Computed values

According to r2SCAN meta-GGA, an O atom (bonded to 2 In and 1 Zn; 3.04 Å from the defect) at interstitial H (charge -1; as H on metal; nearest metals Zn at 1.6 Å, In at 2.5 Å, Zn at 2.7 Å, Zn at 3.0 Å and In at 3.1 Å) in amorphous InGaZnO4 of low density (4.75 g/cm³) (remark: such values missed their lab check; a learned potential made the glass; usually not the lowest form at this charge; includes a lasting rearrangement of the glass) has a quadrupole coupling C_Q of ¹⁷O of 5.44 MHz and a field-gradient asymmetry η of 0.53.